Computed values

the interface between crystalline Ni and ZrO2, interfacial oxygen 2 nm⁻² was studied in r²SCAN with HSE06 band edges (remark: a learned potential made the glass; doubtful), where its p-type SBH equals 2.998 eV.
Within r²SCAN+rVV10 with dielectric-dependent hybrid r²SCAN band edges, tetragonal CdGeAs2(110)/tetragonal CuInSe2(110) (remark: not checked against measurements) is found to have a hole barrier from the film into the substrate of 0.29 eV and an electron barrier from the substrate into the film of -0.03 eV.
Rh with Pd in solid solution (450 K) was studied in DFT (r2SCAN), where its grain-boundary segregation free energy ΔG_seg equals -0.259 eV, its GB segregation energy at the energetically preferred site equals -0.415 eV and its solute-induced volume change ΔV per solute atom equals 1.139 Å3.
Within HSE06+SOC, the interface of In0.125Al0.1875Ga0.6875As with GaP0.25As0.75, (001) orientation, at the in-plane lattice constant of GaP0.25As0.75 is found to have an electron barrier from the first layer into the second layer of 0.117 eV, a hole barrier from the first layer into the second layer of 0.097 eV, a computed band gap E_g of the first layer of 1.422 eV and a computed band gap E_g of the second layer of 1.636 eV.
Within r²SCAN+rVV10 with HSE06 band edges, orthorhombic ScAlN2(100) [wurtzite (11-20)]/rhombohedral CrCl3(0001) is found to have a hole barrier from the film into the substrate of 2.57 eV and an electron barrier from the substrate into the film of 2.87 eV.
a PdPb2/GaN(0001) Schottky junction was studied in r²SCAN with HSE06 band edges (remark: this method failed its lab check), where its n-type SBH equals 0.90 eV and its p-type SBH equals 2.26 eV.
a Ta/SiGe(110) Schottky junction was studied in DFT (r2SCAN), where its specific interfacial energy equals 0.85 J/m^2.
Within r²SCAN+rVV10, 413 MAX phase AlTi4N3(0001) on a trigonal La2O3(0001) substrate (remark: this method failed a lab check: work of separation) is found to have a work of separation of 2.05 J/m^2.